Calculated properties

When BaS$_{2}$Sn (P2$_{1}$/c, monoclinic) is calculated with r2SCAN+rVV10, averaged at 300 K, the mean hole effective mass m$_{h}$* is 0.92 mₑ.

When spinel Ga$_{2}$O$_{4}$Zn (Fd$\bar{3}$m, cubic) is calculated with r2SCAN, averaged at 300 K, the mean hole effective mass m$_{h}$* is 2.07 mₑ.

When AuBrCsI$_{2}$ (I4/mmm, tetragonal) is calculated with r2SCAN+rVV10, averaged at 300 K, the mean hole effective mass m$_{h}$* is 0.19 mₑ.

We ran a calculation of effective masses (r2SCAN on HSE06+D3's structure, without spin-orbit coupling) on AsCl$_{2}$Sc$_{3}$Se$_{2}$ (Immm, orthorhombic) and found that its mean hole effective mass m$_{h}$* is 0.38 mₑ, its electron density-of-states effective mass is 1.99 mₑ, its effective electron mass m$_{n}$* in the direction of lowest mass is 0.31 mₑ, its effective electron mass m$_{n}$* in the direction of largest mass is 5.63 mₑ, its splitting between the lowest and next conduction bands at the conduction band minimum is 0.26 eV and its DOS effective mass m$_{d}$* for holes is 0.83 mₑ.

When zircon-type LuO$_{4}$P (I4$_{1}$/amd, tetragonal) is calculated with a calculation of effective masses (r2SCAN on HSE06's structure, without spin-orbit coupling), the mean hole effective mass m$_{h}$* is 3.42 mₑ, the electron density-of-states effective mass is 0.48 mₑ, the effective electron mass m$_{n}$* in the direction of lowest mass is 0.47 mₑ, the effective electron mass m$_{n}$* in the direction of largest mass is 0.51 mₑ, the splitting between the lowest and next conduction bands at the conduction band minimum is 0.57 eV and the DOS effective mass m$_{d}$* for holes is 4.41 mₑ.

We ran r2SCAN, averaged at 300 K on SrIn2P2 (R-3m) and found that its mean hole effective mass m$_{h}$* is 0.182 mₑ.

When Cu$_{2}$SSe$_{3}$SnZn (P1, triclinic) is calculated with a calculation of effective masses (r2SCAN on HSE06's structure, without spin-orbit coupling), the mean hole effective mass m$_{h}$* is 0.71 mₑ, the electron density-of-states effective mass is 0.07 mₑ, the effective electron mass m$_{n}$* in the direction of lowest mass is 0.08 mₑ, the effective electron mass m$_{n}$* in the direction of largest mass is 0.09 mₑ, the splitting between the lowest and next conduction bands at the conduction band minimum is 1.79 eV and the DOS effective mass m$_{d}$* for holes is 0.94 mₑ.

We ran r2SCAN+rVV10, averaged at 300 K on CsHgCl3 (I4/mmm) and found that its mean hole effective mass m$_{h}$* is 0.62 mₑ.